Computed values

Q: What does r2SCAN meta-GGA give for ordered Ga0.5Al0.5As (P3m1, No. 156)?
A: The cell parameter a is 4.000 Å, the unit-cell parameter c is 13.17 Å, the theoretical density is 4.486 g/cm3, the ⟨d_NN⟩ is 2.454 Å, the d_min(As–first shell) is 2.451 Å and the largest As–ligand distance in the first coordination shell is 2.466 Å.